According to r²SCAN+rVV10, C20H11NO2 in C2/c has an energy spacing of the two uppermost valence bands of 0.03 eV. At the r²SCAN+rVV10 shifted to the HSE06 gap level, CsH2P in Imm2 shows a long-wavelength index of refraction of 1.76, an ion-clamped dielectric constant of 3.11, a n(589 nm) of 1.83, a Δn (long-wavelength limit) of 0.088, a birefringence at 589 nm of 0.130 and a Vd of 14. At the DFT (r2SCAN) level, CuAg2 in I4/mmm shows a bare plasma frequency ωpl of 8.37 eV, a √⟨v_F²⟩ of 12.4 ×10⁵ m/s, a ρ·λ of 8.94 ×10⁻¹⁶ Ω m², a lowest plasma frequency ωp of 8.29 eV, a plasma frequency along the direction where it is highest of 8.41 eV and a resistivity–mean free path product along the best axis of 8.57 ×10⁻¹⁶ Ω m². According to DFT (r2SCAN), K3O12Pa4 in Im-3m has a calculated energy band gap of 0.00 eV.